DFT (PBEsol) predicts that Ag3O2 [Immm] has a crystal density of 8.60 g/cm^3 and a density of states at the Fermi energy of 0.47 per eV per atom.

r2SCAN+rVV10 gives AgLiTe2 [Pnma, orthorhombic] (ISPIN = 1) a crystal density of 5.95 g/cm^3 and a cohesive energy Ec of 2.89 eV atom⁻¹.

DFT (r2SCAN) predicts that Hf(CN2)2 [Pbcn] has a crystal density of 3.80 g/cm^3, an E_compound − E_competing phases of 25 meV/atom and a cohesive energy Ec of 6.45 eV atom⁻¹.

DFT (r2SCAN) gives CoScSi [Pnma, orthorhombic] a crystal density of 5.04 g/cm^3, an E_compound − E_competing phases of -58 meV/atom, a cohesive energy Ec of 5.26 eV atom⁻¹ and a density of states at the Fermi energy of 0.33 per eV per atom.

DFT (r2SCAN) gives ThB2C2 [I4/mcm, tetragonal] a crystal density of 8.27 g/cm^3, an E_compound − E_competing phases of 30 meV/atom, a cohesive energy Ec of 7.15 eV atom⁻¹ and a density of states at the Fermi energy of 0.24 per eV per atom.

DFT (r2SCAN) gives HgPtLu2 [Fm-3m, cubic] a crystal density of 14.39 g/cm^3, an E_compound − E_competing phases of 47 meV/atom, a cohesive energy Ec of 4.60 eV atom⁻¹ and a density of states at the Fermi energy of 0.44 per eV per atom.

DFT (r2SCAN) predicts that CdBa2Se3 [Pnma, orthorhombic] has a crystal density of 5.45 g/cm^3, an E_compound − E_competing phases of -16 meV/atom and a cohesive energy Ec of 3.98 eV atom⁻¹.

r2SCAN+rVV10 gives vacancy-ordered double perovskite Cs2SnBr6 [Fm-3m] a crystal density of 4.58 g/cm^3, an E_compound − E_competing phases of -88 meV/atom and a cohesive energy Ec of 3.01 eV atom⁻¹.

r2SCAN+rVV10 gives BeGe2F6 [C2, monoclinic] a crystal density of 3.51 g/cm^3, an E_compound − E_competing phases of 86 meV/atom and a cohesive energy Ec of 4.50 eV atom⁻¹.

DFT (r2SCAN) gives TaAuHg2F6 [P-31m, trigonal] a crystal density of 9.39 g/cm^3, an E_compound − E_competing phases of 48 meV/atom, a cohesive energy Ec of 4.09 eV atom⁻¹ and a density of states at the Fermi energy of 0.07 per eV per atom.

r2SCAN+rVV10 predicts that BaCaF8 [P2/m] has a crystal density of 3.26 g/cm^3, an E_compound − E_competing phases of 133 meV/atom and a cohesive energy Ec of 3.62 eV atom⁻¹.

DFT (r2SCAN) gives Li4ScTaO6 [Immm] a crystal density of 4.79 g/cm^3, an E_compound − E_competing phases of 26 meV/atom and a cohesive energy Ec of 5.81 eV atom⁻¹.

DFT (r2SCAN) gives Fe12Zr2P7 [P-6, hexagonal] a crystal density of 7.21 g/cm^3, a cohesive energy Ec of 4.89 eV atom⁻¹ and a density of states at the Fermi energy of 0.26 per eV per atom.

r2SCAN+rVV10 predicts that KBrCl2 [Pa-3] has a crystal density of 2.70 g/cm^3, an E_compound − E_competing phases of -45 meV/atom and a cohesive energy Ec of 2.51 eV atom⁻¹.

r2SCAN+rVV10 predicts that CaRh2 [Fd-3m] has a crystal density of 7.83 g/cm^3, a cohesive energy Ec of 5.04 eV atom⁻¹ and a density of states at the Fermi energy of 1.124 per eV per atom.

DFT (r2SCAN) predicts that Cd2HgPd [Fm-3m, cubic] has a crystal density of 11.67 g/cm^3, a cohesive energy Ec of 1.84 eV atom⁻¹ and a density of states at the Fermi energy of 0.279 per eV per atom.

r2SCAN+rVV10 predicts that NbNaSe2 [P63/mmc, hexagonal] has a crystal density of 5.65 g/cm^3, an E_compound − E_competing phases of 12 meV/atom and a cohesive energy Ec of 4.52 eV atom⁻¹.

r2SCAN+rVV10 predicts that SrAs [P63/mmc] has a crystal density of 4.42 g/cm^3, an E_compound − E_competing phases of 18 meV/atom and a cohesive energy Ec of 3.78 eV atom⁻¹.

DFT (r2SCAN) gives Mg2YCa [Fm-3m, cubic] a crystal density of 2.52 g/cm^3, an E_compound − E_competing phases of 30 meV/atom, a cohesive energy Ec of 2.48 eV atom⁻¹ and a density of states at the Fermi energy of 0.76 per eV per atom.

r2SCAN+rVV10 predicts that PbZnKRb [P21/m, monoclinic] has a crystal density of 4.44 g/cm^3, an E_compound − E_competing phases of 16 meV/atom and a cohesive energy Ec of 1.82 eV atom⁻¹.

DFT (r2SCAN) predicts that Bi3Pt2Te [P3m1, trigonal] has a crystal density of 11.66 g/cm^3, an E_compound − E_competing phases of 30 meV/atom, a cohesive energy Ec of 3.70 eV atom⁻¹ and a density of states at the Fermi energy of 0.50 per eV per atom.

r2SCAN+rVV10 gives Bi2Pt2Li3 [R3m, rhombohedral] a crystal density of 10.59 g/cm^3, an E_compound − E_competing phases of 18 meV/atom, a cohesive energy Ec of 3.69 eV atom⁻¹ and a density of states at the Fermi energy of 0.37 per eV per atom.

r2SCAN+rVV10 predicts that CaRbSb [P4/nmm, tetragonal] has a crystal density of 3.40 g/cm^3, an E_compound − E_competing phases of -85 meV/atom and a cohesive energy Ec of 2.94 eV atom⁻¹.

r2SCAN+rVV10 predicts that Co2Sc [Fd-3m, cubic] has a crystal density of 6.66 g/cm^3, an E_compound − E_competing phases of -52 meV/atom, a cohesive energy Ec of 5.01 eV atom⁻¹ and a density of states at the Fermi energy of 0.96 per eV per atom.

r2SCAN+rVV10 gives TlH2SCl [Pmma] a crystal density of 3.97 g/cm^3, an E_compound − E_competing phases of 51 meV/atom and a cohesive energy Ec of 2.82 eV atom⁻¹.

r2SCAN+rVV10 predicts that ordered Mg0.5Zn0.5As2 [F222, orthorhombic] has a crystal density of 4.81 g/cm^3, an E_compound − E_competing phases of 50 meV/atom and a cohesive energy Ec of 2.91 eV atom⁻¹.

DFT (r2SCAN) predicts that Au4Si [I-42m, tetragonal] has a crystal density of 15.03 g/cm^3, an E_compound − E_competing phases of -15 meV/atom, a cohesive energy Ec of 3.69 eV atom⁻¹ and a density of states at the Fermi energy of 0.098 per eV per atom.

DFT (LDA) predicts that Pt3CuAl8 [R-3m] has a crystal density of 7.31 g/cm^3 and a density of states at the Fermi energy of 0.37 per eV per atom.

DFT (r2SCAN) predicts that PtBe [Pm-3m] has a crystal density of 14.96 g/cm^3, an E_compound − E_competing phases of -23 meV/atom, a cohesive energy Ec of 5.50 eV atom⁻¹ and a density of states at the Fermi energy of 0.41 per eV per atom.

r2SCAN+rVV10 predicts that MgNaH3 [R-3c, rhombohedral] has a crystal density of 1.53 g/cm^3, an E_compound − E_competing phases of -18 meV/atom and a cohesive energy Ec of 2.30 eV atom⁻¹.

r2SCAN+D4 gives TaO3H [Ima2, orthorhombic] a crystal density of 6.31 g/cm^3 and an E_compound − E_competing phases of 30 meV/atom.

r2SCAN+rVV10 gives Hg2SnF4 [I4/m] a crystal density of 7.78 g/cm^3, an E_compound − E_competing phases of 164 meV/atom and a cohesive energy Ec of 2.98 eV atom⁻¹.